First-principles data

According to DD-PBE0 on HSE06 geometries, B on Ga's site next to a vacancy of Ga in wurtzite GaN (space group P63mc) (charge -1, spin 1, about C1 symmetry, nucleus: Ga with 4 N at 1.93 to 2.00 Å, 2.0 Å from the atom with the most spin) (remark: the isotropic part lacks core polarization) has an isotropic ⁶⁹Ga hyperfine coupling a of -45.4 MHz and an axial ⁶⁹Ga hyperfine coupling b (A∥ = a + 2b) of 1.47 MHz.